[AM05] AuCaNi (space group Imma) (remark: doubtful: it includes the strain energy of another functional's geometry): enthalpy of formation = -0.41 eV/atom
[DFT (LDA)] AlTaTiW (space group P4mm) (remark: doubtful: it includes the strain energy of another functional's geometry): enthalpy of formation = -0.21 eV/atom